DFT results

Compound; Space group; Functional; Result
V2Ta4C3As3; #15; DFT (r2SCAN); "band centre from the Fermi level (filled shells, As 4s) -12.18 eV; electrons per atom (filled shells, As 4p) 3.7; band centre from the Fermi level (filled shells, As 4p) -4.33 eV"
MoCuO4; #14; DFT (r2SCAN); "energy above hull 0.0 meV/atom; cohesive energy 5.13 eV/atom; density 4.76 g/cm³"
LuCu6O8Br; Fm-3m; DFT (r2SCAN); "permittivity at 633 nm (ε1) 3.8; permittivity at 633 nm (ε2) 6.9"
GaNi3Ca2; #194; DFT (r2SCAN); bulk modulus 90 GPa
GdKO2; #166; DFT (r2SCAN); mean spins with what they induce (Gd) 7 μB
BaBiO2(NO3); Cm; DFT (r2SCAN); "mean Bader basin volume (Ba) 24.5 Å³; mean Bader basin volume (Bi) 24.0 Å³; mean Bader basin volume (N) 5.9 Å³; mean Bader basin volume (O) 15.5 Å³"
Mn6LaAs4; #187; DFT (r2SCAN); "mean Bader charge (La) 1.49 e; mean Bader charge (Mn) 0.66 e; mean Bader charge (As) -1.36 e"
PtRh4Mg5; #123; DFT (r2SCAN); "elastic constant (C11) 191 GPa; elastic constant (C12) 100 GPa; elastic constant (C13) 98.0 GPa; elastic constant (C33) 197 GPa; elastic constant (C44) 81.6 GPa; elastic constant (C66) 81.0 GPa"